Relaxed structures from a DFT study of one He atom in amorphous MgSiO3

They can include metastable forms, forms that only their symmetry keeps from distorting, and reference structures, such as a clean host or a free molecule. Many lattices were held, and may come from another functional. Learned potentials proposed many of the starting structures, and made any amorphous part.

A cell of the film with one added He (1 He, 22 Mg, 66 O and 22 Si atoms), relaxed in r2SCAN+rVV10:
111
Lattice="10.9945 -0.0301 -0.0708 -0.03 10.5955 -0.1813 -0.0711 -0.1812 11.2351" pbc="T T T"
O 2.824 8.192 -0.075
Mg 2.585 1.47 0.082
Si 1.144 4.565 0.207
O 4.023 0.011 0.262
O 4.23 3.877 0.39
Mg 6.761 1.383 0.519
Si 9.446 3.477 0.635
O 8.273 4.574 0.9
Si 3.448 9.344 0.92
O 10.34 9.526 0.958
O 10.885 4.064 1.097
O 9.06 1.996 1.234
O 8.3 7.2 1.234
O 2.082 5.465 1.259
O 6.942 10.329 1.393
O 6.052 5.731 1.539
Mg 4.156 5.815 1.49
O 4.735 8.702 1.721
Si 7.64 5.892 1.78
O 3.099 2.073 1.916
Si 4.357 3.089 1.855
Mg 8.586 8.973 1.924
O 5.825 2.397 2.02
O 2.357 9.884 2.007
Si 5.926 9.615 2.413
Mg 0.471 10.185 2.534
Si 9.493 1.508 2.838
Si 1.75 6.006 2.821
O 0.513 7.064 2.785
O 0.115 1.581 2.922
O 4.146 4.3 2.871
Mg 3.385 0.624 3.212
O 3.14 6.798 3.224
O 9.109 0 3.269
O 7.773 5.449 3.381
O 6.845 8.78 3.424
Mg 5.854 4.835 3.491
O 5.254 0.166 3.59
O 8.59 2.555 3.647
He 10.086 4.71 3.596
Mg 6.724 1.686 3.729
Mg 1.244 2.872 3.809
O 1.475 4.773 3.764
O 9.17 7.909 3.846
Si 10.738 7.624 4.04
O 0.409 9.204 4.31
O 5.427 6.404 4.511
Mg 7.279 7.146 4.493
O 2.501 1.607 4.597
Si 3.943 6.985 4.747
O 6.276 3.365 4.809
Mg 8.354 4.085 4.829
Mg 8.428 9.645 4.8
O 4.032 8.518 5.232
Mg 5.513 9.893 5.287
O 0.035 6.682 5.365
O 7.345 0.693 5.507
O 0.427 3.359 5.648
Mg 1.311 5.185 5.733
O 3.112 6.106 5.848
Si 0.19 9.774 5.922
O 10.868 0.765 5.952
Si 3.181 1.673 6.044
O 7.021 8.589 5.957
O 3.951 3.133 6.211
O 8.062 5.933 6.157
O 4.134 0.455 6.315
Si 5.555 3.328 6.257
O 9.779 9.054 6.252
O 8.596 2.996 6.514
Si 0.425 2.156 6.709
Mg 9.724 7.132 6.692
Si 7.694 1.665 6.78
O 1.454 9.428 6.754
O 5.691 4.814 6.901
Mg 3.336 9.355 6.956
O 2.013 1.85 7.196
O 6.221 2.249 7.248
Si 7.013 5.66 7.385
Mg 3.754 5.362 7.545
Si 6.582 8.511 7.512
O 1.824 4.697 7.846
O 5.331 9.464 7.751
O 10.503 5.818 7.925
O 6.214 6.969 7.909
O 8.316 0.852 8.038
O 10.843 2.534 8.095
Mg 9.487 4.004 8.052
O 7.871 8.871 8.46
O 7.8 4.929 8.572
Si 0.948 5.765 8.721
Mg 2.417 3.037 8.799
O 2.022 7.006 8.763
O 3.013 9.434 8.95
O 4.168 4.235 9.093
Si 8.002 10.376 9.06
Mg 4.718 -0.121 9.601
O 3.823 1.792 9.746
Si 2.08 8.374 9.674
Mg 10.546 1.666 9.775
O 0.494 8.703 9.928
O 9.474 -0.134 10.049
O 6.736 0.163 10.087
Si 4.685 3.138 10.149
O 9.296 3.145 10.248
Mg 7.489 4.2 10.27
O 0.623 5.403 10.275
O 6.233 2.812 10.418
O 1.61 3.081 10.664
Si 10.729 9.809 10.739
O 0.717 0.563 10.966

A cell of the film with one added He (1 He, 22 Mg, 66 O and 22 Si atoms), relaxed in r2SCAN+rVV10:
111
Lattice="10.9945 -0.0301 -0.0708 -0.03 10.5955 -0.1813 -0.0711 -0.1812 11.2351" pbc="T T T"
O 2.836 8.17 0.005
Mg 2.597 1.458 0.087
Si 1.146 4.533 0.218
O 4.024 -0.014 0.272
O 4.275 3.883 0.385
Mg 6.802 1.38 0.529
Si 9.451 3.462 0.638
O 8.298 4.582 0.895
Si 3.465 9.34 0.966
O 10.362 9.541 0.981
O 10.899 4.011 1.113
O 9.044 1.988 1.242
O 2.077 5.469 1.243
O 8.318 7.213 1.242
O 6.955 10.31 1.39
Mg 4.178 5.812 1.508
O 6.086 5.729 1.572
Si 4.398 3.09 1.849
Si 7.679 5.896 1.79
O 4.752 8.699 1.759
O 3.147 2.069 1.897
Mg 8.597 8.992 1.927
O 5.873 2.409 2.027
O 2.385 9.899 2.051
Si 5.939 9.628 2.427
Mg 0.505 10.181 2.547
Si 9.509 1.518 2.843
Si 1.73 6.026 2.795
O 0.527 7.124 2.761
O 0.131 1.561 2.909
O 4.173 4.293 2.875
Mg 3.405 0.662 3.228
O 3.14 6.781 3.216
O 9.074 0.032 3.282
O 7.844 5.453 3.391
Mg 5.899 4.816 3.49
O 6.83 8.804 3.468
O 5.272 0.192 3.591
Mg 6.776 1.694 3.748
O 8.657 2.602 3.661
O 1.393 4.795 3.723
Mg 1.201 2.894 3.803
O 9.162 7.968 3.821
Si 10.718 7.64 4.018
O 0.418 9.209 4.329
O 5.448 6.395 4.493
Mg 7.292 7.154 4.492
O 2.499 1.664 4.584
Si 3.954 6.947 4.74
O 6.312 3.359 4.819
Mg 8.439 9.662 4.816
Mg 8.431 4.114 4.858
O 10.937 6.605 5.229
O 4.026 8.472 5.271
Mg 5.517 9.869 5.268
O 7.382 0.705 5.527
O 0.389 3.389 5.639
Mg 1.271 5.189 5.702
O 3.123 6.019 5.797
O 10.803 0.819 5.921
Si 0.198 9.845 5.916
Si 3.182 1.692 6.031
O 7.044 8.59 5.963
O 3.979 3.139 6.228
O 8.07 5.941 6.171
O 4.141 0.469 6.268
Si 5.588 3.318 6.264
O 9.829 9.058 6.274
O 8.612 3.011 6.55
Si 0.409 2.185 6.7
Mg 9.712 7.133 6.689
O 1.504 9.683 6.736
Si 7.721 1.67 6.805
He 1.489 7.418 6.785
O 5.717 4.806 6.906
Mg 3.361 9.395 6.97
O 2.005 1.887 7.168
O 6.241 2.24 7.265
Si 7.021 5.67 7.399
Mg 3.754 5.255 7.491
Si 6.587 8.516 7.512
O 5.351 9.493 7.74
O 1.82 4.679 7.85
O 10.531 5.84 7.914
O 6.21 6.978 7.907
O 8.343 0.854 8.068
O 10.854 2.547 8.103
Mg 9.499 4.024 8.084
O 7.88 8.861 8.459
O 7.813 4.956 8.595
Mg 2.416 3.012 8.809
Si 0.951 5.727 8.755
O 2.057 6.92 8.911
O 3.051 9.344 8.969
O 4.178 4.189 9.073
Si 8.012 10.359 9.072
Mg 4.735 -0.153 9.63
Mg 10.512 1.631 9.748
Si 2.114 8.323 9.746
O 3.837 1.758 9.756
O 0.53 8.689 9.967
O 9.484 -0.169 10.062
O 6.749 0.139 10.104
Si 4.7 3.111 10.143
O 9.291 3.123 10.252
Mg 7.489 4.193 10.278
O 0.539 5.321 10.277
O 6.251 2.788 10.409
O 1.661 3.072 10.682
Si 10.75 9.803 10.755
O 0.72 0.57 10.952

A cell of the film with one added He (1 He, 22 Mg, 66 O and 22 Si atoms), relaxed in r2SCAN+rVV10:
111
Lattice="10.9945 -0.0301 -0.0708 -0.03 10.5955 -0.1813 -0.0711 -0.1812 11.2351" pbc="T T T"
O 2.794 8.187 -0.105
Mg 2.557 1.46 0.052
O 4 -0.002 0.23
Si 1.118 4.559 0.178
O 4.219 3.887 0.369
Mg 6.728 1.372 0.487
Si 9.416 3.476 0.604
O 8.243 4.573 0.865
Si 3.418 9.337 0.891
O 10.306 9.528 0.936
O 10.855 4.058 1.063
O 9.03 1.995 1.202
O 2.05 5.462 1.232
O 8.283 7.197 1.209
O 6.899 10.304 1.345
Mg 4.136 5.813 1.498
O 6.04 5.728 1.557
O 4.695 8.688 1.703
Si 4.344 3.085 1.829
Si 7.635 5.887 1.764
O 3.092 2.064 1.873
Mg 8.548 8.977 1.894
O 5.817 2.399 1.994
O 2.331 9.884 1.977
Si 5.889 9.609 2.381
Mg 0.452 10.173 2.501
O 0.483 7.095 2.745
Si 9.47 1.512 2.803
Si 1.693 6.008 2.783
O 0.092 1.558 2.885
O 4.126 4.283 2.86
O 9.039 0.021 3.237
Mg 3.355 0.63 3.182
O 3.099 6.771 3.2
O 7.8 5.441 3.363
O 6.803 8.777 3.398
Mg 5.852 4.817 3.465
O 5.226 0.168 3.555
O 8.605 2.586 3.62
Mg 6.724 1.685 3.704
O 1.361 4.779 3.719
Mg 1.178 2.875 3.786
O 9.131 7.929 3.808
Si 10.694 7.631 4.003
O 0.368 9.211 4.282
O 5.401 6.388 4.478
Mg 7.252 7.145 4.465
O 2.466 1.626 4.559
Si 3.912 6.963 4.717
O 6.271 3.357 4.785
Mg 8.373 4.096 4.816
Mg 8.392 9.649 4.771
O 3.998 8.496 5.207
Mg 5.472 9.88 5.244
O -0.018 6.682 5.325
O 7.328 0.7 5.479
O 0.379 3.361 5.626
Mg 1.256 5.188 5.697
O 3.074 6.079 5.809
O 10.837 0.766 5.929
O 6.986 8.592 5.922
Si 0.154 9.774 5.895
Si 3.151 1.676 6.004
O 8.036 5.938 6.133
O 3.934 3.127 6.178
Si 5.539 3.32 6.227
O 9.742 9.055 6.226
O 4.092 0.445 6.264
O 8.575 2.998 6.503
Si 0.394 2.157 6.686
Mg 9.691 7.135 6.671
O 1.416 9.42 6.726
Si 7.673 1.664 6.757
O 5.67 4.804 6.873
Mg 3.299 9.35 6.924
O 1.986 1.854 7.16
O 6.197 2.24 7.223
Si 6.984 5.661 7.357
Mg 3.725 5.336 7.502
Si 6.544 8.511 7.476
O 5.294 9.464 7.717
O 1.794 4.69 7.817
O 10.479 5.815 7.891
O 6.174 6.968 7.867
O 8.297 0.847 8.013
Mg 9.462 4.003 8.042
O 10.823 2.531 8.077
O 7.835 8.864 8.426
O 7.773 4.941 8.55
Si 0.923 5.76 8.691
O 1.99 7.005 8.732
Mg 2.385 3.03 8.775
O 2.977 9.432 8.92
Si 7.971 10.367 9.029
O 4.139 4.228 9.064
Mg 4.687 -0.126 9.57
Si 2.048 8.37 9.646
Mg 10.502 1.651 9.744
O 3.794 1.788 9.725
O 0.462 8.696 9.905
O 9.439 -0.147 10.024
O 6.704 0.157 10.052
Si 4.655 3.137 10.125
O 9.262 3.141 10.215
Mg 7.456 4.192 10.239
O 0.594 5.394 10.243
O 6.204 2.804 10.386
O 1.594 3.077 10.642
He 6.004 7.738 10.58
Si 10.697 9.802 10.715
O 0.682 0.559 10.936

A cell of the film with one added He (1 He, 22 Mg, 66 O and 22 Si atoms), relaxed in r2SCAN+rVV10:
111
Lattice="10.9693 -0.3859 0.3161 -0.3975 10.651 0.1756 0.3223 0.1796 11.1944" pbc="T T T"
Mg 7.593 1.536 0.253
O 1.79 10.124 0.488
O 9.345 5.817 0.647
Mg 0.761 8.528 0.643
Mg 5.116 6.951 0.703
O 1.297 6.675 0.818
O 1.016 1.938 0.877
O 9.348 0.831 1.013
O 3.867 8.518 1.112
O 7.987 3.578 1.211
Si 1.647 3.454 1.329
O 6.74 8.534 1.404
Mg 4.472 2.024 1.528
O 6.347 1.483 1.778
O 10.219 8.693 1.995
Mg 8.585 9.669 1.976
Mg 1.758 0.311 2.123
O 3.056 3.361 2.116
Mg 10.479 5.349 2.303
O 0.581 4.112 2.36
O 4.716 6.431 2.639
O 3.578 0.676 2.705
Si 7.75 3.754 2.86
Mg 3.115 7.846 2.914
O 1.408 8.982 2.92
O 6.277 4.383 3.107
Si 6.875 0.968 3.199
Si -0.149 8.607 3.164
Mg 6.144 8.58 3.269
O 7.297 10.24 3.365
O 0.466 1.275 3.535
O 8.857 4.71 3.463
O 7.825 2.284 3.673
Mg 3.303 4.7 3.722
O 10.383 6.703 3.688
Si 5.729 5.808 3.768
O 4.371 9.082 3.872
Si 4.301 -0.043 3.954
Mg 0.712 3.139 4.075
O 2.329 6.377 4.102
O 6.899 6.897 4.069
O 5.667 0.837 4.276
O 9.871 9.207 4.373
Mg 8.72 6.389 4.646
Si 10.645 -0.039 4.892
O 2.472 3.387 4.928
O 4.837 5.349 5.028
O 2.931 10.62 5.421
Si 1.655 6.789 5.499
O 0.773 8.089 5.486
O 9.267 0.393 5.626
Mg 8.448 2.118 5.563
O 10.138 3.084 5.591
O 0.655 5.487 6.041
O 0.283 10.625 5.98
Si 2.201 0.197 6.343
O 4.68 2.612 6.349
O 8.846 7.718 6.32
Si 3.09 3.009 6.383
Si 10.267 4.268 6.636
O 8.916 5.214 6.61
O 2.645 6.817 6.823
O 2.244 1.705 6.896
Mg 8.39 9.519 6.905
O 7.229 2.244 7.009
Mg 4.473 5.667 6.96
Mg 0.061 8.8 7.099
He 4.577 10.385 7.262
O 3.014 4.239 7.408
Si 5.807 2.85 7.502
Si 8.844 6.634 7.516
O 1.831 9.75 7.726
Mg 1.581 5.348 7.873
O 4.974 7.406 7.977
O 6.807 9.49 7.996
O 5.698 4.351 8.118
O 10.523 3.708 8.17
Mg 3.144 8.185 8.253
O 10.218 6.716 8.36
O 7.499 6.866 8.372
O 9.696 9.556 8.426
Mg 7.292 0.765 8.638
Si 6.333 8.028 8.555
O 5.556 1.734 8.744
O 3.022 1.768 9.535
O 8.593 2.042 9.477
Si 9.638 3.238 9.489
O 1.698 6.4 9.473
Mg 1.849 10.671 9.589
O 3.458 9.352 9.783
O 8.844 4.592 9.919
O 0.28 0.673 9.953
Si 4.505 1.861 10.028
O 0.302 8.85 9.986
Si 10.085 9.527 9.975
Mg 5.458 4.832 10.086
Mg 10.756 6.549 10.238
O 6.283 8.199 10.205
O 7.286 0.088 10.512
O 10.759 2.88 10.617
O 4.074 6.141 10.767
O 5.051 3.115 10.903
Si 2.464 6.012 10.885
O 8.832 9.102 10.903
O 4.808 0.655 11.145
O 2.1 4.443 11.142
Si 7.197 9.238 11.086
O 6.868 5.702 11.285
Si 3.651 9.834 11.318
Si 10.989 1.475 11.407
Si 8.361 5.131 11.406

A cell of the film with one added He (1 He, 22 Mg, 66 O and 22 Si atoms), relaxed in r2SCAN+rVV10:
111
Lattice="10.9693 -0.3859 0.3161 -0.3975 10.651 0.1756 0.3223 0.1796 11.1944" pbc="T T T"
Mg 7.585 1.538 0.261
O 1.785 10.116 0.498
Mg 0.754 8.519 0.643
O 9.337 5.819 0.656
Mg 5.105 6.94 0.698
O 1.31 6.673 0.833
O 1.009 1.934 0.88
O 9.343 0.827 1.012
O 3.865 8.51 1.111
O 7.982 3.573 1.211
Si 1.64 3.449 1.331
O 6.739 8.521 1.399
Mg 4.466 2.016 1.541
O 6.341 1.48 1.787
O 10.206 8.666 1.996
Mg 8.585 9.66 1.964
Mg 1.762 0.311 2.136
O 3.049 3.351 2.116
Mg 10.471 5.348 2.31
O 0.577 4.112 2.362
O 4.692 6.396 2.627
O 3.571 0.682 2.755
Si 7.745 3.744 2.861
Mg 3.101 7.836 2.907
O 1.4 8.981 2.924
O 6.269 4.362 3.109
Si 6.885 0.958 3.198
Si -0.156 8.6 3.167
Mg 6.145 8.576 3.255
O 7.307 10.232 3.348
O 0.466 1.28 3.535
O 8.849 4.707 3.461
O 7.834 2.274 3.673
Mg 3.296 4.705 3.713
O 10.38 6.696 3.703
Si 5.72 5.794 3.756
O 4.365 9.069 3.848
Si 4.318 -0.059 3.977
O 6.892 6.883 4.037
Mg 0.706 3.143 4.078
O 2.321 6.378 4.109
O 5.691 0.812 4.287
O 9.876 9.21 4.374
Mg 8.705 6.386 4.643
Si 10.659 -0.041 4.896
O 2.468 3.394 4.925
O 4.834 5.352 5.026
Si 1.651 6.788 5.508
O 0.77 8.088 5.497
O 3.014 10.579 5.498
O 9.285 0.393 5.641
Mg 8.449 2.111 5.569
O 10.13 3.093 5.59
He 6.287 9.062 5.603
O 0.322 10.624 5.964
O 0.652 5.487 6.053
O 4.686 2.625 6.331
O 8.817 7.729 6.312
Si 2.23 0.193 6.357
Si 3.095 3.016 6.375
Si 10.258 4.274 6.639
O 8.909 5.225 6.607
O 2.644 6.817 6.831
O 2.261 1.707 6.892
Mg 8.385 9.529 6.922
O 7.228 2.241 7.016
Mg 4.473 5.671 6.958
Mg 0.068 8.808 7.105
O 3.019 4.24 7.408
Si 5.803 2.848 7.498
Si 8.833 6.648 7.509
O 1.827 9.754 7.746
Mg 1.583 5.343 7.879
O 4.975 7.424 7.96
O 6.8 9.512 8.026
O 5.697 4.348 8.12
O 10.507 3.706 8.17
Mg 3.151 8.203 8.242
O 10.206 6.732 8.353
O 7.494 6.882 8.376
O 9.705 9.566 8.421
Si 6.326 8.041 8.561
Mg 7.275 0.771 8.651
O 5.529 1.724 8.732
O 8.574 2.052 9.489
Si 9.628 3.24 9.494
O 1.669 6.388 9.485
O 3.006 1.77 9.552
Mg 1.841 10.67 9.603
O 3.456 9.355 9.785
O 8.848 4.603 9.924
O 0.276 0.67 9.956
Si 4.494 1.858 10.033
O 0.291 8.845 9.989
Si 10.08 9.527 9.973
Mg 5.453 4.825 10.086
Mg 10.732 6.545 10.23
O 6.265 8.198 10.21
O 7.271 0.091 10.526
O 10.753 2.877 10.616
O 4.064 6.137 10.751
O 5.054 3.107 10.904
Si 2.455 6.007 10.886
O 8.82 9.103 10.889
O 2.095 4.438 11.146
Si 7.185 9.238 11.086
O 4.795 0.654 11.156
O 6.861 5.697 11.286
Si 3.647 9.829 11.322
Si 10.984 1.474 11.408
Si 8.355 5.131 11.412

A cell of the film with one added He (1 He, 22 Mg, 66 O and 22 Si atoms), relaxed in r2SCAN+rVV10:
111
Lattice="10.9693 -0.3859 0.3161 -0.3975 10.651 0.1756 0.3223 0.1796 11.1944" pbc="T T T"
O 1.789 10.122 0.497
Mg 0.758 8.524 0.647
O 9.341 5.828 0.66
Mg 5.112 6.951 0.704
O 1.295 6.671 0.82
O 1.007 1.936 0.874
O 9.339 0.835 1.003
O 3.862 8.513 1.113
O 7.984 3.584 1.214
Si 1.644 3.448 1.326
O 6.726 8.537 1.397
Mg 4.473 2.01 1.537
O 6.35 1.475 1.782
O 10.223 8.694 2.006
Mg 8.59 9.669 1.958
Mg 1.765 0.312 2.136
O 3.054 3.348 2.108
Mg 10.484 5.353 2.305
O 0.583 4.113 2.36
O 4.712 6.415 2.636
O 3.579 0.675 2.752
Si 7.755 3.752 2.865
Mg 3.121 7.845 2.917
O 1.415 8.982 2.926
O 6.282 4.375 3.119
Si 6.893 0.961 3.197
Si -0.143 8.607 3.174
Mg 6.162 8.578 3.268
O 7.318 10.235 3.359
O 0.467 1.282 3.536
O 8.864 4.709 3.465
O 7.841 2.279 3.67
Mg 3.302 4.701 3.713
O 10.387 6.703 3.694
Si 5.728 5.803 3.769
O 4.391 9.073 3.864
Si 4.33 -0.055 3.98
Mg 0.704 3.147 4.079
O 2.33 6.378 4.102
O 6.901 6.891 4.062
O 5.697 0.825 4.285
O 9.885 9.209 4.386
Mg 8.72 6.388 4.645
Si 10.662 -0.039 4.899
O 2.469 3.389 4.922
O 4.834 5.353 5.03
Si 1.656 6.788 5.499
O 0.778 8.092 5.485
O 3.016 10.573 5.492
O 9.287 0.393 5.639
Mg 8.451 2.112 5.567
O 10.135 3.087 5.606
O 0.651 5.491 6.034
O 0.325 10.628 5.969
O 4.695 2.637 6.322
O 8.842 7.728 6.312
Si 2.238 0.183 6.357
Si 3.101 3.012 6.372
Si 10.258 4.284 6.638
O 8.906 5.228 6.599
O 2.641 6.812 6.825
O 2.287 1.695 6.894
Mg 8.371 9.52 6.901
O 7.23 2.244 7.013
Mg 4.469 5.666 6.961
Mg 0.056 8.804 7.091
O 3.014 4.234 7.406
Si 5.806 2.853 7.495
Si 8.836 6.647 7.51
O 1.822 9.744 7.747
He 10.711 1.311 7.811
Mg 1.577 5.34 7.872
O 4.959 7.402 7.98
O 6.767 9.505 7.972
O 5.698 4.349 8.123
O 10.511 3.757 8.182
Mg 3.132 8.18 8.26
O 10.21 6.723 8.355
O 7.489 6.886 8.361
O 9.68 9.534 8.429
Si 6.315 8.04 8.545
Mg 7.275 0.774 8.631
O 5.528 1.724 8.724
O 8.568 2.072 9.477
Si 9.624 3.259 9.493
O 1.693 6.397 9.473
O 3.007 1.774 9.556
Mg 1.843 10.671 9.602
O 3.455 9.353 9.786
O 8.844 4.617 9.931
O 0.273 0.666 9.95
Si 4.498 1.86 10.028
O 0.294 8.843 9.994
Si 10.078 9.517 9.976
Mg 5.458 4.831 10.09
Mg 10.747 6.543 10.234
O 6.276 8.209 10.195
O 7.284 0.094 10.501
O 10.754 2.877 10.604
O 4.069 6.138 10.767
O 5.065 3.106 10.901
Si 2.46 6.009 10.885
O 8.826 9.106 10.912
O 4.803 0.653 11.149
O 2.096 4.44 11.141
Si 7.188 9.244 11.081
O 6.862 5.711 11.293
Si 3.648 9.831 11.321
Si 10.983 1.475 11.4
Mg 7.906 1.724 11.441
Si 8.356 5.143 11.42

A cell of the film with one added He (1 He, 22 Mg, 66 O and 22 Si atoms), relaxed in r2SCAN+rVV10:
111
Lattice="10.9693 -0.3859 0.3161 -0.3975 10.651 0.1756 0.3223 0.1796 11.1944" pbc="T T T"
O 1.788 10.124 0.498
O 9.342 5.818 0.64
Mg 0.756 8.529 0.647
Mg 5.112 6.951 0.693
O 1.294 6.677 0.813
O 1.009 1.939 0.88
O 9.343 0.832 1.011
O 3.866 8.518 1.112
O 7.984 3.576 1.198
Si 1.642 3.454 1.328
O 6.738 8.535 1.401
Mg 4.472 2.02 1.542
O 6.348 1.479 1.781
O 10.216 8.685 2.004
Mg 8.588 9.669 1.967
Mg 1.766 0.316 2.136
O 3.051 3.356 2.113
Mg 10.472 5.353 2.3
O 0.58 4.118 2.361
O 4.706 6.436 2.62
O 3.577 0.684 2.756
Si 7.744 3.758 2.845
Mg 3.118 7.85 2.915
O 1.41 8.985 2.927
O 6.267 4.386 3.079
Si 6.889 0.968 3.198
Si -0.146 8.605 3.172
Mg 6.153 8.581 3.267
O 8.847 4.721 3.446
O 7.312 10.239 3.363
O 0.467 1.28 3.534
O 7.83 2.291 3.67
Mg 3.285 4.699 3.718
Si 5.714 5.808 3.746
O 10.386 6.7 3.694
O 4.383 9.081 3.87
Si 4.325 -0.046 3.985
Mg 0.698 3.144 4.075
O 2.32 6.381 4.097
O 6.889 6.888 4.064
O 5.693 0.834 4.286
O 9.882 9.208 4.383
Mg 8.716 6.395 4.641
Si 10.662 -0.04 4.898
O 2.462 3.383 4.929
O 4.812 5.355 5.004
He 7.017 4.208 5.527
Si 1.655 6.788 5.5
O 0.771 8.086 5.491
O 3.013 10.593 5.499
O 9.289 0.394 5.639
Mg 8.441 2.104 5.574
O 10.121 3.094 5.59
O 0.663 5.48 6.044
O 0.324 10.627 5.968
O 4.686 2.616 6.331
O 8.839 7.729 6.317
Si 2.232 0.192 6.364
Si 3.094 3.009 6.378
Si 10.27 4.271 6.639
O 8.934 5.232 6.621
O 2.648 6.815 6.82
O 2.262 1.704 6.907
Mg 4.471 5.662 6.948
Mg 8.373 9.525 6.905
O 7.217 2.184 7.029
Mg 0.061 8.813 7.097
O 3.024 4.237 7.406
Si 5.798 2.819 7.506
Si 8.849 6.65 7.518
O 1.826 9.747 7.747
Mg 1.589 5.345 7.873
O 4.967 7.389 7.982
O 6.771 9.494 7.977
O 5.708 4.326 8.113
O 10.524 3.703 8.17
Mg 3.142 8.183 8.258
O 10.22 6.738 8.365
O 7.498 6.877 8.368
O 9.69 9.565 8.422
Si 6.322 8.028 8.55
Mg 7.274 0.758 8.637
O 5.519 1.706 8.741
O 8.584 2.043 9.479
Si 9.633 3.237 9.488
O 1.699 6.403 9.47
O 3 1.775 9.565
Mg 1.841 10.672 9.603
O 3.46 9.36 9.786
O 8.843 4.596 9.909
O 0.275 0.678 9.952
Si 4.49 1.86 10.041
O 0.297 8.858 9.991
Si 10.08 9.533 9.972
Mg 5.459 4.827 10.079
Mg 10.759 6.556 10.237
O 6.279 8.203 10.2
O 7.274 0.089 10.511
O 10.753 2.883 10.618
O 4.072 6.138 10.76
O 5.058 3.112 10.904
Si 2.463 6.012 10.882
O 8.827 9.11 10.9
O 2.096 4.445 11.142
Si 7.191 9.241 11.084
O 4.797 0.659 11.164
O 6.867 5.705 11.274
Si 3.648 9.835 11.323
Si 10.985 1.479 11.407
Mg 7.909 1.718 11.443
Si 8.359 5.133 11.396

A cell of the film with one added He (1 He, 22 Mg, 66 O and 22 Si atoms), relaxed in r2SCAN+rVV10:
111
Lattice="10.9693 -0.3859 0.3161 -0.3975 10.651 0.1756 0.3223 0.1796 11.1944" pbc="T T T"
O 1.802 10.131 0.491
O 9.369 5.793 0.611
Mg 5.157 6.977 0.697
Mg 0.78 8.535 0.662
O 1.269 6.665 0.768
O 1.008 1.929 0.859
O 9.343 0.826 0.992
O 3.868 8.511 1.113
O 7.967 3.593 1.207
Si 1.642 3.437 1.318
He 4.898 4.476 1.372
O 6.746 8.533 1.379
Mg 4.462 1.967 1.503
O 6.348 1.475 1.761
O 10.218 8.677 1.996
Mg 8.589 9.661 1.958
Mg 1.772 0.313 2.128
O 3.028 3.296 2.136
O 0.575 4.106 2.338
Mg 10.493 5.35 2.278
O 3.586 0.657 2.742
O 4.836 6.538 2.673
Si 7.779 3.761 2.863
Mg 3.153 7.859 2.931
O 1.421 8.97 2.894
Si 6.893 0.961 3.177
O 6.33 4.404 3.187
Si -0.135 8.596 3.161
Mg 6.147 8.539 3.252
O 7.302 10.225 3.345
O 0.465 1.266 3.519
O 8.904 4.704 3.451
O 7.855 2.273 3.644
O 10.413 6.689 3.682
Mg 3.314 4.642 3.765
Si 5.771 5.833 3.821
O 4.4 9.086 3.891
Si 4.338 -0.042 3.988
Mg 0.699 3.132 4.053
O 2.357 6.348 4.073
O 6.945 6.906 4.161
O 5.699 0.852 4.273
O 9.888 9.193 4.374
Mg 8.769 6.372 4.664
Si 10.664 -0.051 4.887
O 2.441 3.361 4.951
O 4.825 5.352 5.033
O 0.821 8.084 5.447
Mg 8.449 2.095 5.545
Si 1.678 6.767 5.469
O 3.016 10.609 5.494
O 9.29 0.379 5.629
O 10.132 3.072 5.58
O 0.654 5.481 6.008
O 0.325 10.608 5.952
O 4.665 2.612 6.329
O 8.95 7.72 6.35
Si 2.229 0.167 6.361
Si 3.07 2.985 6.403
Si 10.272 4.256 6.62
O 8.927 5.213 6.608
O 2.654 6.785 6.799
O 2.245 1.674 6.922
Mg 8.392 9.503 6.896
O 7.224 2.236 6.983
Mg 4.463 5.644 6.967
Mg 0.042 8.779 7.04
O 2.998 4.215 7.426
Si 5.8 2.832 7.476
Si 8.876 6.623 7.534
O 1.821 9.709 7.73
Mg 1.566 5.343 7.854
O 6.776 9.483 7.946
O 4.963 7.374 7.986
O 5.695 4.329 8.105
O 10.538 3.706 8.156
O 7.505 6.876 8.339
Mg 3.12 8.135 8.271
O 10.246 6.681 8.388
O 9.705 9.536 8.413
Si 6.323 8.022 8.531
Mg 7.288 0.752 8.603
O 5.542 1.696 8.701
O 8.616 2.007 9.436
O 1.765 6.409 9.442
O 3.017 1.738 9.532
Si 9.641 3.22 9.465
Mg 1.842 10.64 9.588
O 3.453 9.328 9.784
O 0.28 0.675 9.932
O 8.812 4.55 9.895
Si 4.507 1.834 9.999
O 0.325 8.863 9.996
Si 10.097 9.521 9.961
Mg 5.476 4.826 10.067
O 6.291 8.208 10.178
Mg 10.828 6.561 10.26
O 7.292 0.087 10.483
O 10.758 2.881 10.604
O 4.1 6.141 10.788
O 5.065 3.087 10.862
Si 2.491 6.006 10.872
O 8.844 9.1 10.889
O 4.819 0.637 11.13
O 2.131 4.437 11.138
Si 7.21 9.24 11.062
O 6.896 5.733 11.241
Si 3.654 9.821 11.312
Si 10.985 1.471 11.388
Mg 7.912 1.712 11.422
Si 8.371 5.127 11.377
